First-principles data

According to DFT-PBE, BeF2 (P-4m2) has a magnetic moment of 0.00 μB/atom. At the DFT (r2SCAN) level, HfOs3 (Pm-3m) shows a magnetic moment of 0.00 μB/atom. According to r²SCAN+U, CdNiO₃ (P6₃/mmc) has a magnetic moment of 0.00 μB/atom. According to r²SCAN+rVV10, K2Na2PdH4 (I4mm) has a magnetic moment of 0.00 μB/atom. According to DFT-PBE, LiSi₂N₃ (Cmc2₁) has a magnetic moment of 0.00 μB/atom. At the DFT (r2SCAN) level, Lu2ZrSeS4 (Cm) shows a magnetic moment of 0.00 μB/atom. According to r²SCAN+rVV10, NaLi₂GaP₂ (Pmc2₁) has a magnetic moment of 0.00 μB/atom. According to DFT-PBE, KMgFeH₇ (Cmme) has a magnetic moment of 0.00 μB/atom. At the hybrid DFT (HSE06) level, monoclinic Ba₂MgSi₂O₇ shows a magnetic moment of 0.00 μB/atom. At the DFT (r2SCAN) level, Mn₆NiSb₆ (P6̄2m) shows a magnetic moment of 1.70 μB/atom. At the DFT (r2SCAN) level, RuReO₄ (P2₁) shows a magnetic moment of 0.00 μB/atom. According to DFT (r2SCAN), NaFe₃O₂N₂ (R3̄m) (remark: the magnetic order is undecided) has a magnetic moment of 0.00 μB/atom. At the r²SCAN+U+rVV10 level, TlCrCl₃ (C2/c) shows a magnetic moment of 0.80 μB/atom. At the DFT (r2SCAN) level, KCa₂Ta₃O₁₀ (Amm2) shows a magnetic moment of 0.00 μB/atom. According to DFT-PBE, BeCN2 (Pna21) has a magnetic moment of 0.00 μB/atom. According to r²SCAN+U, Cr₂SiO₇ (P1) (remark: the magnetic order is undecided) has a magnetic moment of 0.20 μB/atom. According to hybrid DFT (HSE06), K₄H₂O (R3̄m) has a magnetic moment of 0.00 μB/atom. According to hybrid DFT (HSE06), PbPdO2 (Imma) has a magnetic moment of 0.00 μB/atom. At the DFT-PBE level, TbMgPd (P6̄2m) (remark: 4f moments left out) shows a magnetic moment of 0.00 μB/atom. According to DFT (r2SCAN), MnAl₅(PO₄)₆ (F222) has a magnetic moment of 0.00 μB/atom. At the DFT (r2SCAN) level, NaHgAuO2 (Cc) shows a magnetic moment of 0.00 μB/atom. At the DFT (r2SCAN) level, V3GeC (Cmcm) shows a magnetic moment of 0.00 μB/atom. According to DFT (r2SCAN), ScTaO₄ (P2₁) has a magnetic moment of 0.00 μB/atom. At the r²SCAN+rVV10 level, NaTl₂VSe₄ (I4̄2m) shows a magnetic moment of 0.00 μB/atom. According to r²SCAN+rVV10, K₃CrTe₂ (Ibam) has a magnetic moment of 0.00 μB/atom. At the r²SCAN+rVV10 level, Cs₃Co₂Al₄F₂₁ (Cmcm) shows a magnetic moment of 0.00 μB/atom. According to DFT-PBE, MnV₂O₆ (I4/mmm) has a magnetic moment of 0.00 μB/atom. At the r²SCAN+rVV10 level, Pb4CuO4Br (C2/m) shows a magnetic moment of 0.00 μB/atom. At the DFT (r2SCAN) level, double perovskite Ba₂CdWO₆ shows a magnetic moment of 0.00 μB/atom. According to DFT (r2SCAN), RuIrCu2Zn4 (P4/mmm) has a magnetic moment of 0.00 μB/atom. At the DFT-PBE level, KY₂CuS₄ (Cmcm) shows a magnetic moment of 0.00 μB/atom. At the DFT (r2SCAN) level, LiLa₂FeO₆ (R3̄) shows a magnetic moment of 0.00 μB/atom.